{"formula": "perovskite LaNiO₃", "sg": "R3̄c", "xc": "r2SCAN", "density of electronic states g(E) within roughly 0.2 eV on either side of the Fermi level [states/eV per atom]": 0.301}